hydroxylated monoclinic HfO2(-111), with 2.3 terminal OH and 2.3 bridging OH per nm², surface Hf atom (bonded to 5 O, and to C of the adsorbate; 1.8 Å below the adsorbate-free surface's top heavy atom) beside intact adsorbed CF2, coverage 0.76 per nm² | r2SCAN ΔSCF on r2SCAN+rVV10 geometries (remark: its lab check passed, but had no case like this; at best metastable, as a reacted form is lower; a bond of the surface opens; less sure for a transition metal in a compound) | core-level Hf 4f7/2 binding-energy shift (relative to the substrate's own line): -0.05 eV | initial-state part of the Hf 4f7/2 shift (relative to the substrate's own line): -0.11 eV | final-state (screening) part of the Hf 4f7/2 shift (relative to the substrate's own line): 0.06 eV